According to DFT-r2SCAN, LaCu4Zn2 [I4/mmm] has a CIELAB lightness of 81, a CIELAB red-green coordinate a* of 4, a CIE b* of 3 and a C* value in CIELAB color space of 6.
At the r2SCAN+rVV10 level, RbKPaBr6 [P-31c] shows a local magnetic moment on Pa of 0.97 Bohr magnetons.
According to r2SCAN+rVV10, Bi3In3S8 [R-3m] has a D(EF) of 0.22 per eV per atom.
According to DFT-r2SCAN, Cu2MgMnS4 [I-42m] has a reflectance at a wavelength of 450 nm of 22 %, a reflectance at a wavelength of 550 nm of 11 %, a reflectance at a wavelength of 633 nm of 5 % and a reflectance at a wavelength of 650 nm of 4 %.
According to DFT-HSE06, BaMnSi2S6 [C2/c] has a calculated minimum direct energy gap of 3.31 eV.
At the DFT-r2SCAN level, Ca3Ga2Si [Pnma] shows a dNN(Ga–Si) of 2.49 Å, a dNN(Ca–Si) of 3.00 Å and a dNN(Ca–Ga) of 3.10 Å.
According to DFT-r2SCAN, IrZnSn4 [C2/m] has an electronic density of states N(EF) with SO coupling of 0.41 per eV per atom.
According to DFT-r2SCAN, ScCrPoO6 [P-31c] has an effective hole mass parallel to the ab plane of 2.0 m₀ and a hole effective mass along c of 5.9 m₀.
At the DFT-r2SCAN level, CuP2O6 [C2/c] shows a formation energy from the elements of -2.0 eV atom⁻¹.
At the DFT-r2SCAN level, Au3ZnSb2 [I4/mmm] shows an ε2^inter(3 eV) of 8.2 and an ε2^inter(5 eV) of 4.0.
According to DFT-r2SCAN, Y2Ag2In3 [C2/m] has a stiffness coefficient c11 of 107 GPa, a stiffness coefficient c12 of 57.0 GPa, a stiffness coefficient c13 of 47.8 GPa, a stiffness coefficient c22 of 112 GPa, a stiffness coefficient c23 of 65.1 GPa and a stiffness coefficient c33 of 117 GPa.
At the DFT-r2SCAN level, La2B3Cl [P-6m2] shows a Fermi-level DOS projected onto La 5d orbitals (per eV per La atom) of 0.82, a Fermi-level DOS projected onto La 4f orbitals (per eV per La atom) of 0.15, a Fermi-level DOS projected onto B 2p orbitals (per eV per B atom) of 0.095 and a Fermi-level DOS projected onto Cl 3p orbitals (per eV per Cl atom) of 0.022.